GaInCu2Se4 (I-4)
functional: DFT-r2SCAN
V/N: 23.2 A^3/atom

kesterite ZnAg2SiS4, temperature: 100
functional: DFT-r2SCAN
r2SCAN-BTE phonon thermal conductivity at 100 K, maximised over all directions: 2.79 W/m·K
average LTC at 100 K excluding isotope scattering, from r2SCAN Boltzmann transport calculations: 2.70 W/m·K
τ_4ph⁻¹/τ_tot⁻¹ for heat-carrying modes (r2SCAN-BTE, T = 100 K): 18.2 %
phonon mean free path at 50% cumulative lattice thermal conductivity at 100 K (BTE, r2SCAN): 52.3 nm
phononic thermal conductivity κph parallel to the crystallographic a axis at 100 K from the BTE at the r2SCAN level: 2.79 W/m·K
r2SCAN lattice thermal conductivity κL in the b direction at 100 K from the phonon Boltzmann equation: 2.79 W/m·K

Ruddlesden–Popper Sn2Ba3O7
functional: DFT-r2SCAN
K0: 125 GPa

SnHfO4 (P2/c), temperature: 300, grain: 20
functional: DFT-r2SCAN
c-axis lattice thermal conductivity at 300 K from the Boltzmann transport equation with r2SCAN: 18.41 W/m·K

TiCu2Se3 (C2/m)
functional: HSEsol
calculated lowest direct bandgap: 1.03 eV
calculated E_gap with SO coupling: 0.83 eV
mass per unit volume: 6.06 g/cm^3
E_compound − E_competing phases: 8 meV/atom

Hf2ZrZnN (Cmcm), (001) surface
functional: DFT-r2SCAN
surface energy γ: 2.06 J/m^2

Bi4Sb3Te (Pm)
functional: DFT-r2SCAN
intermediate-to-maximum principal plasma frequency ratio: 0.79
total solar absorptance of a smooth, flat surface: 13 %
plasmonic figure of merit −ε′/ε″ at 1550 nm: 0.00
reflectance at 1550 nm: 78 %
polarization contrast in reflectance at 1550 nm: 11 points

AlLa2Te (C2/m)
functional: DFT-r2SCAN
V/N: 32.6 A^3/atom

Ti5O2 (C2/c)
functional: G₀W₀@HSE06 with spin-orbit coupling
E_inv (G0W0, negative for inverted bands): 0.40 eV
classification margin from one-shot GW: 0.40 eV

NbGe2 (P6222), (11-21) surface
functional: DFT-r2SCAN
vacuum work function: 4.32 eV

Pd4SrSi2 (P42/mnm)
functional: DFT-r2SCAN
V/N: 17.0 A^3/atom

Ag3Pd2Nd (Imm2)
functional: DFT-r2SCAN
V/N: 18.9 A^3/atom

Cu2ZnSnS4 (Pmn21)
functional: phonons at Γ and the response to a field (r²SCAN)
low-frequency dielectric constant used as input to AMSET: 11.1
effective polar-optical-phonon (POP) energy: 35 meV

(0001) Mn2Ho surface (P63/mmc)
functional: DFT-r2SCAN
surface energy γ: 1.55 J/m^2

(33-1) ZnHg2Te3 surface (Cc)
functional: r²SCAN+rVV10
surface energy γ: 0.31 J/m^2

Ca6HfO8 (Fm-3m)
functional: r²SCAN+rVV10
K0: 112 GPa

RbMg(CO3)F (P-62m)
functional: DFT-r2SCAN
mass per unit volume: 3.40 g/cm^3
E_compound − E_competing phases: -12 meV/atom
atomization energy per atom: 5.23 eV/atom

GaZnCa (Imm2)
functional: r²SCAN with the coupling to phonons
Sommerfeld coefficient γ (r2SCAN, SOC-corrected where applicable): 3.06 mJ/(mol K²)

(010) Al10Ru2Y surface (Cmcm)
functional: DFT-r2SCAN
vacuum work function: 4.38 eV

OsLaSi3 (I4mm)
functional: DFT-r2SCAN
bandwidth of hyperbolic dispersion: 0.00 eV
chroma C*: 5
color coordinate L*: 79
CIELAB a*: -1
color coordinate b*: 4
lowest plasma energy ħω_p over all polarisations: 3.64 eV

Ni16Mg6Ge7 (Fm-3m)
functional: r²SCAN, from the optical spectrum
plasma frequency of the Drude term: 2.43 eV

IrY6Se5 (C2/m)
functional: r²SCAN+rVV10
heat of formation: -1.90 eV/atom

HfMnCuS4 (Imma)
functional: DFT-r2SCAN
remark: the magnetic order is undecided
maximum magnetic moment on an individual atom: 3.76 μB
magnetisation μ0M: 0.00 T
unsigned degree of spin polarisation at EF: 0.00 %
ferromagnetic stabilization energy relative to the lowest competing magnetic order: -2 meV per magnetic atom

Al2La2Ge3 (C2/m)
functional: r²SCAN+rVV10
mass per unit volume: 5.52 g/cm^3
E_compound − E_competing phases: 21 meV/atom
atomization energy per atom: 4.71 eV/atom
total DOS at the Fermi energy: 0.49 per eV per atom

(110) Ga3Sc2La3O12 surface (Ia-3d)
functional: DFT-r2SCAN
surface energy γ: 1.52 J/m^2

Ga4Au7Y3 (C2/m)
functional: DFT-r2SCAN
mass per unit volume: 11.76 g/cm^3
E_compound − E_competing phases: 14 meV/atom
atomization energy per atom: 4.08 eV/atom
total DOS at the Fermi energy: 0.42 per eV per atom

NiNb4Si (P4/mcc)
functional: DFT-r2SCAN
heat of formation: -0.40 eV/atom

ThGe2 (Cmmm)
functional: phonons alone in PBEsol, at 300 K
electron MFP at 300 K: 6.9 nm

Ni2LuO4 (Fd-3m)
functional: r²SCAN, with independent particles
imaginary part of the film's refractive index at 248 nm: 0.82
refractive index n of the film at 248 nm: 2.42

Cu3BaAs2 (C2/m)
functional: DFT-r2SCAN
electron-phonon resistivity at 300 K: 48.1 μΩ cm

CoY2La (Pnma)
functional: DFT-r2SCAN
V/N: 27.4 A^3/atom

NbBa2N3 (C2/c)
functional: G₀W₀@r²SCAN (with r²SCAN's spin-orbit coupling added)
calculated lowest direct G₀W₀ quasiparticle gap including SOC: 3.05 eV
calculated difference between the direct and fundamental band gaps (G0W0+SOC): 0.01 eV